## SiHCl3 + SiH2 → SiH3SiCl3 (insertion, gas phase)
ωB97M-V//ωB97X-D3(BJ) results
reaction enthalpy at 298 K: -221.1 kJ/mol
Gibbs energy of reaction at 100 °C and 1 bar: -164.9 kJ/mol
Gibbs energy of reaction at 200 °C and 1 bar: -149.4 kJ/mol
Gibbs energy of reaction at 300 °C and 1 bar: -134.1 kJ/mol
Gibbs energy of reaction at 400 °C and 1 bar: -118.8 kJ/mol

## the gas-phase reaction GaH2Et → GaH3 + C2H4
ωB97M(2)//PBE0-D3(BJ) results
remark: not checked against measurements
reaction enthalpy at 298 K: 113.0 kJ/mol

## the gas-phase reaction Hf(N(CH3)2)3Cp → Hf(N(CH3)2)3 + Cp
optB88-vdW//PBE0-D3(BJ) results
remark: not checked against measurements
reaction enthalpy at 298 K: 393.8 kJ/mol

## gas-phase reaction SnI4 + H2S → SnI3(SH) + HI
CCSD(T)//PBE0-D3(BJ) results
remark: not checked against measurements
reaction enthalpy at 298 K: 46.2 kJ/mol

## gas-phase silyl group transfer between In(CH3)3 and SiH2Cl2 producing In(SiHCl2)(CH3)2 and CH4
PW6B95-D3(BJ)//ωB97X-D3(BJ) results
remark: not checked against measurements
reaction enthalpy at 298 K: -58.7 kJ/mol

## protolytic elimination of HF from MoF6 + N2H4 to form Mo(NH2NH)F5 in the gas phase
CCSD(T)//ωB97X-D3(BJ) results
remark: the same calculation in ωB97M-V missed its lab check on transition metals' reaction enthalpies
reaction enthalpy at 298 K: -54.6 kJ/mol

## gas-phase reaction CH3CH2OH + Si(O)(OSiH3)3 → CH3CHOH + Si(OH)(OSiH3)3, second reactant: a molecular model of a non-bridging oxygen, which is an Si-O radical; surface modeled: silica
r²SCAN-D4//ωB97X-D3(BJ) results
remark: not checked against measurements
reaction enthalpy at 298 K: -118.9 kJ/mol

## gas-phase ligand substitution of WCl5 with SiH3N(CH3)2, giving W(N(CH3)2)Cl4 and releasing SiH3Cl
PW6B95-D3(BJ)//ωB97X-D3(BJ) results
remark: not checked against measurements; strong spin-orbit coupling is left out
reaction enthalpy at 298 K: -68.9 kJ/mol

## the gas-phase reaction CrCp2 + NH3 → CrCp(NH2) + CpH
CCSD(T)//PBE0-D3(BJ) results
remark: not checked against measurements; a ground state's spin is unsure; the program warned about an electronic state
reaction enthalpy at 298 K: 88.1 kJ/mol

## gas-phase reaction Al(CH3CH(CH2)CH3)2F → Al(CH3CH(CH2)CH3)(CH3CHCH2)F + CH3
ωB97M(2)//PBE0-D3(BJ) results
remark: not checked against measurements
reaction enthalpy at 298 K: 335.8 kJ/mol

## gas-phase protolysis Pt(MeCp)(CH3)3 + HCOOH → Pt(HCOO)(MeCp)(CH3)2 + CH4
r²SCAN-D4//ωB97X-D3(BJ) results
remark: the same calculation in ωB97M-V missed its lab check on transition metals' reaction enthalpies
reaction enthalpy at 298 K: -40.2 kJ/mol

## gas-phase reaction SiH3(NSi2H6) → SiH(NSi2H6) + H2, NSi2H6: disilylamido
r²SCAN-D4//PBE0-D3(BJ) results
reaction enthalpy at 298 K: 187.0 kJ/mol